{"compound": "NpRb₂O₂F₄", "space_group": "C2/m, monoclinic", "method": "r²SCAN+U", "energy above hull (E_hull) [meV per atom]": 0.0, "density ρ [g/cm³]": 5.33}
{"compound": "TiGeO₄", "space_group": "Cmmm, orthorhombic", "method": "r²SCAN", "elastic constant C44 [GPa]": 122, "elastic constant C55 [GPa]": 166, "elastic constant C66 [GPa]": 55.9}
{"compound": "CaLa", "space_group": "P4/nmm", "method": "r²SCAN", "formation energy [eV per atom]": 0.01}
{"compound": "ScCo6Ga6", "space_group": "Immm", "method": "r²SCAN", "density of states at the Fermi level [per eV per atom]": 0.50}
{"compound": "CuMg₄La", "space_group": "Pmma, orthorhombic", "method": "r²SCAN", "nearest-neighbour Mg–Cu distance [angstrom]": 2.62, "nearest-neighbour La–Cu distance [angstrom]": 3.04}
{"compound": "PtPdNi₁₄", "space_group": "Amm2, orthorhombic", "method": "r²SCAN", "N(EF) including spin-orbit coupling [per eV per atom]": 0.92}
{"compound": "rhodium trifluoride", "space_group": "C2/c, monoclinic", "method": "r²SCAN", "hole effective mass at 5 degrees from the direction perpendicular to the bc plane [m_0]": 1.8, "m* of holes at 5° from the c-axis [m_0]": 4.3, "mh* along b [m_0]": 5.0}
{"compound": "Pt₂Pd₂La₃Ge₄", "space_group": "Immm, orthorhombic", "method": "r²SCAN", "nearest-neighbour Pt–Ge distance [angstrom]": 2.48, "nearest-neighbour Pd–Ge distance [angstrom]": 2.51, "nearest-neighbour La–Ge distance [angstrom]": 3.23, "nearest-neighbour La–Pt distance [angstrom]": 3.25}